First-principles data

tetragonal Ba$_2$ScTaO$_6$ (P4/mmm, No. 123), -3.6% biaxial strain in the (001) plane, other dimensions held / PBEsol (remark: doubtful) / electron effective mass: 0.41 mₑ
tetragonal ordered Ba$_{0.5}$Sr$_{0.5}$TiO$_3$ (P4/mmm, No. 123) / PBEsol / electron effective mass: 0.56 mₑ
tetragonal ordered Ba$_3$Si$_{0.5}$Ge$_{0.5}$O$_5$ (I$\bar{4}$2m, No. 121), -1% biaxial strain in the (110) plane / r2SCAN (remark: doubtful) / electron effective mass: 1.80 mₑ
trigonal ordered MoSSe$_{0.5}$Te$_{0.5}$ (P3m1, No. 156), -0.5% biaxial strain in the (0001) plane / rVV10 (remark: doubtful) / electron effective mass: 0.69 mₑ
KLaSn2O6 (P4/mmm), -1% uniaxial strain along [001] / PBE+D3 / electron effective mass: 0.20 mₑ
tetragonal Na$_3$Ag$_3$O$_2$I$_2$ (P$\bar{4}$m2, No. 115) / PBEsol / electron effective mass: 0.23 mₑ
tetragonal Cd$_2$SnMgO$_4$ (P4mm, No. 99) / r2SCAN+D3(BJ) / electron effective mass: 0.21 mₑ
orthorhombic CsPbSnI$_5$ (Fmmm, No. 69) / LDA (remark: doubtful) / electron effective mass: 0.33 mₑ
ScInN2 (R3m) / PBE / electron effective mass: 0.20 mₑ
AuCuO (Cmme) / PBE+U / electron effective mass: 0.55 mₑ
rhombohedral ordered In$_{0.5}$Ga$_{0.5}$AlO$_3$ (R3, No. 146), -1.2% uniaxial strain along [0001] / PBEsol / electron effective mass: 0.31 mₑ
cubic SrF2 (Fm-3m), -0.8% biaxial strain in the (110) plane / PBE+D3(BJ) / electron effective mass: 0.51 mₑ